First-principles data

a-InGaZnO (In:Ga:Zn = 10:1:1), O atom (bonded to 4 In at 2.14 to 2.31 Å), defect-free, quenched sample 5 | r2SCAN with semicore states (remark: such values missed their lab check; a learned potential made the glass) | quadrupole coupling C_Q of ¹⁷O 2.74 MHz
reaction chd* → cyclo[CH2CHCHCHCHCH]* + H* on Ru(0001) precovered with 1.9 chd per nm², 1.59 nm² cell, chd: 1,3-cyclohexadiene | harmonic transition-state theory on optB88-vdW//rev-vdW-DF2 (remark: the same calculation in rev-vdW-DF2 missed its lab check on clean surfaces' barriers; any barrier to entering the layer is left out; may be too fast, as any rise to the separated fragments isn't counted) | log10 of the reaction probability per collision from the gas (300 °C, if the layer doesn't block it) 0.0
cubic Y2O3 [Ia-3], Zr on Y's site next to interstitial O, in its lowest form at each charge | r2SCAN (remark: not checked against measurements) | relaxation volume (charge +1, Fermi level at the valence band top) 0.7 Å³ | relaxation volume (charge +1, Fermi level at the conduction band bottom) 5.0 Å³ | slope of the formation energy with tensile biaxial strain in the (001) plane (charge +1, Fermi level at the valence band top, minimum over orientations) -48 meV/% | slope of the formation energy with tensile biaxial strain in the (001) plane (charge +1, Fermi level at the valence band top, maximum over orientations) 30 meV/% | slope of the formation energy with tensile strain under uniaxial stress along [110] (charge +1, Fermi level at the valence band top, minimum over orientations) -65 meV/% | slope of the formation energy with tensile strain under uniaxial stress along [110] (charge +1, Fermi level at the valence band top, maximum over orientations) 42 meV/%
4H-SiC [P63mc], Cl on C's site next to vanadium (V, which isn't a vacancy) on Si's site, 4H polytype, charge +2, spin 1, on the quasi-cubic site of C and the quasi-cubic site of Si, about C3v symmetry, nucleus: V with 4 C at 1.98 to 2.41 Å and 1 Cl at 2.35 Å, part of the defect and with the most spin | PBEsol on HSE06 geometries (remark: transition-metal guests' couplings missed their lab check; the orbital term is left out, and may be large) | isotropic ⁵¹V hyperfine coupling a -92.0 MHz | axial ⁵¹V hyperfine coupling b (A∥ = a + 2b) 33.9 MHz
zircon-type ZrSiO₄, Ti_{Si} defect | r2SCAN | unpaired electrons (charge +2) 0.0 | unpaired electrons (charge +1) 1 | unpaired electrons (charge 0) 0.0 | unpaired electrons (charge -1) 1
a shorted capacitor of polar (Pca21) ZrO2 (001) on Ti-ended TiN(111) and under Mo(110), 8 cation planes thick, rock-salt TiN and bcc Mo strained to fit the film, abrupt single-domain model, polarization counted from cubic fluorite, polarized away from the top interface | PBEsol on r2SCAN+rVV10 geometries (remark: not checked against measurements; a band edge is near the Fermi level in r2SCAN+rVV10, so carriers may spill into the film) | out-of-plane electric field in the film (negative if it opposes the polarization) -5.2 MV/cm
gas-phase ion-pair formation e⁻ + Mg(EtCp)(NH2) → Mg(EtCp)⁺ + NH2⁻ + e⁻ | PBE0-D3(BJ)//ωB97X-D3(BJ) (remark: not checked against measurements) | thermochemical threshold energy at 0 K 9.30 eV
Si₂H₆* → SiH₃SiH₂* + H* on Si-terminated C54-TiSi₂(111) with preadsorbed C₆H₆ at 1.7 nm⁻², 1.82 nm² cell | r2SCAN+rVV10//rev-vdW-DF2 (remark: the same calculation in rev-vdW-DF2 missed its lab check on clean surfaces' barriers; the clean surface's value is doubtful; the clean surface's cell may differ in width) | energy of the transition state less that on the clean surface, both relative to the gas -0.03 eV
reaction MoH2(EtCp)2* → MoH2(EtCp)* + (EtCp)* on Mo(110) precovered with 9.1 CO per nm², 1.75 nm² cell | harmonic transition-state theory on r2SCAN+rVV10//rev-vdW-DF2 (remark: the same calculation in rev-vdW-DF2 missed its lab check on clean surfaces' barriers; the barrier may be far too high, as the path may not begin at the reactant's lowest pose; the barrier may be far too high, as the top wasn't joined to the reactant; no saddle, as the path falls straight to the products; may be too fast, as any rise to the separated fragments isn't counted) | log10 of the reaction probability per collision from the gas (300 °C, if the layer doesn't block it) 0.0
SiH₃ adsorbed on silicon-terminated IrSi(011) (lattice axes b < a < c) with a precoverage of 5.7 F per nm², 1.57 nm² cell | rev-vdW-DF2 (remark: the surface itself rearranges; the layer rearranges into a lower form than its reference; an adsorbed state may be short-lived) | shortest bond from adsorbate Si to surface Ir 2.37 Å | shortest bond from adsorbate H to surface Ir 1.70 Å | longest Si-H bond length within the adsorbate 1.80 Å
a-InGaZnO (In:Ga:Zn = 4:1:1), In atom (with a share of the trapped electrons; neighbours O at 2.05, 2.09, 2.41 and 2.50 Å; nearest metal In at 2.86 Å; 4.44 Å from the defect) at interstitial H (charge -1; as a hydroxyl; nearest metals Zn at 2.4 Å, In at 2.6 Å, In at 2.7 Å, In at 3.0 Å and In at 3.3 Å) | r2SCAN (remark: such values missed their lab check, which had only other elements; a learned potential made the glass; metals trap two of the electrons, and in HSE06 such forms are almost never as stable as charge +1; includes a lasting rearrangement of the glass; the sign means little, as η is near 1) | quadrupole coupling C_Q of ¹¹⁵In 385 MHz | field-gradient asymmetry η 0.99
rock salt-type Al₀.₇₅Sc₀.₂₅N:Mg,Si (2.08% Mg, 2.08% Si, relative to all cations), stress-free, one quasi-random Al34Sc12SiMgN48 cell | r2SCAN (remark: the same calculation in r2SCAN+rVV10 missed its lab check) | energy relative to the wurtzite phase 207.3 meV per formula unit
Sc in place of one W atom 2.2 Å below the W(110) surface | RPBE on rescaled rev-vdW-DF2 geometries (remark: the same calculation in rev-vdW-DF2 missed its lab check on pure metals) | substitution energy (Sc taken from solid Sc, W returned to solid W) 0.27 eV | segregation energy (from the like site 4.4 Å deep, negative if this site is favored) 0.09 eV
MgZnO2 [Pmc21], Na on Mg's site, an ordered alloy | HSE06 (remark: the host's gap may be too narrow; not checked against measurements) | transition level above valence band (+1/0) 0.17 eV | transition level below conduction band (+1/0) 3.70 eV | transition level above valence band (0/-1) 0.70 eV | transition level below conduction band (0/-1) 3.17 eV
Ge [Fd-3m], silver interstitial at the 30° Shockley partial, Burgers vector 1/6⟨112⟩, line along ⟨110⟩, glide plane (111), core structure: glide set, with its core atoms paired along the line, one defect per 16.1 Å of line | r2SCAN (remark: this method missed its lab check in Si) | binding energy to the dislocation (positive if they attract, Fermi level 0.09 eV above the valence band) 1.15 eV | binding energy to the dislocation (positive if they attract, Fermi level 0.23 eV above the valence band) 1.15 eV
(101)-oriented α-cristobalite SiO₂ with a single-silanol surface concentration of 4.9 × 10¹⁴ cm⁻², C atom (in C6H19HfInN3O2; bonded to 3 H and N; 4.9 Å above the adsorbate-free surface's top heavy atom; one of 5 alike) of the adsorbed product of the step In-O-H* + Hf(NMe2)4 → In-O-Hf(NMe2)3* + HNMe2 (earlier: InMe3 binds at O-H and loses Me as CH4, then H2O replaces the grafted group's Me with OH, releasing CH4 (twice)), coverage 0.61 per nm² | PBEsol ΔSCF on r2SCAN+rVV10 geometries (remark: not checked against measurements; the product may have lower forms) | core-level C 1s binding-energy shift (relative to C bonded to 3 H and N in gaseous Hf(NMe2)4, a mean over 8 such atoms) 0.87 eV
decomposition of surface-bound RhCl₃ to surface-bound RhCl₂ and Cl on Rh(111) with 7.0 coadsorbed CH₃ per nm², 1.01 nm² cell | rev-vdW-DF2 (remark: the saddle has no imaginary mode on a rigid slab) | Rh-Cl distance in the transition state (breaking bond) 3.04 Å | net Bader charge on the adsorbate in the transition state -0.77 e | zero-point correction to the forward barrier 0.00 eV
free-standing HfO₂(111) (rhombohedral R3 parent phase, thickness of 5 cation layers), indexed on a 5.1 × 5.1 × 5.1 Å cell, with 2 × (O replaced by NH) on each face per 44 Å² cell, faces named by its polarization as cut | r2SCAN+rVV10 (remark: not checked against measurements; the film left that phase as it relaxed, and what it became depends on the search) | excess stress per face along the cell's 7.13 Å edge (positive if tensile) 4.14 N/m | excess stress per face perpendicular to the cell's 7.13 Å edge (positive if tensile) 4.93 N/m | magnitude of the shear excess stress per face along the cell's 7.13 Å edge 0.71 N/m
bare Si0.5Ge0.5(100), with buckled dimers (p(2×2)), surface Si atom (bonded to Si and 2 Ge, and to S of the adsorbate; 0.7 Å below the adsorbate-free surface's top heavy atom) beside intact adsorbed H2S, coverage 0.82 per nm² | PBEsol ΔSCF on r2SCAN+rVV10 geometries (remark: its lab check passed, but had no case like this; one random arrangement of the alloy; at best metastable, as a reacted form is lower) | core-level Si 2p3/2 binding energy (from the vacuum level of the adsorbate-free surface, calibrated to one measured line) 104.80 eV | core-level Si 2p3/2 binding-energy shift (relative to the substrate's own line) 0.51 eV
Si(100)-(2×1), with one H on each dimer atom, C atom (in C5HCuF6O2; bonded to O and 2 C; one of 2 alike) of the adsorbed product of the step Si-H* + Cu(hfac)2 → Si-Cu(hfac)* + Hhfac, coverage 0.85 per nm² | r2SCAN ΔSCF on r2SCAN+rVV10 geometries (remark: not checked against measurements; the product may have lower forms) | initial-state part of the C 1s shift (relative to C bonded to 4 H in gaseous CH4) 3.68 eV
bixbyite In₂O₃, C_{O} defect, charge +3, spin 1/2, about C1 symmetry, nucleus: In with 5 O at 2.09 to 2.14 Å, 3.64 Å from the atom with the most spin | PBEsol on HSE06 geometries (remark: this charge is never the stable one; the isotropic part lacks core polarization) | isotropic ¹¹⁵In hyperfine coupling a 137 MHz | axial ¹¹⁵In hyperfine coupling b (A∥ = a + 2b) 0.83 MHz
w-AlN, S_{N}-Li_{Al} associate, charge +2, spin 3/2, about C3v symmetry, nucleus: Al with 4 N at 1.85 to 1.94 Å and 1 Li at 2.58 Å, 1.94 Å from the atom with the most spin, mean of 3 alike | HSE06 (remark: the ground state is unsure) | quadrupole coupling eQVzz/h of ²⁷Al 8.70 MHz | field-gradient asymmetry η 0.50 | net spin on the atom (in its Voronoi cell) 0.005 electrons | net s spin on the atom (in its PAW sphere) -0.002 electrons | net p spin on the atom (in its PAW sphere) -0.001 electrons | net d spin on the atom (in its PAW sphere) 0.005 electrons
A-La₂O₃, Hf_{La}-Hf_{La} associate, charge -1, spin 1/2, about C1 symmetry, nucleus: O with 4 La at 2.32 to 2.39 Å, 4.5 Å from the atom with the most spin | DD-PBE0 on HSE06 geometries (remark: this charge is never the stable one; the cell is far too small for this state) | isotropic ¹⁷O hyperfine coupling a -2.29 MHz | axial ¹⁷O hyperfine coupling b (A∥ = a + 2b) -3.67 MHz | quadrupole coupling eQVzz/h of ¹⁷O 0.84 MHz | net spin on the atom (in its Voronoi cell) 0.069 electrons
β-Ga₂O₃, substitutional vanadium on the gallium site, charge 0, spin 1, on the Ga site with 6 O at a mean 2.00 Å, about Cs symmetry | DD-PBE0 on HSE06 geometries | net spin on all the Ga atoms 0.03 electrons | net spin on all the O atoms 0.11 electrons | net spin on all the V atoms 1.86 electrons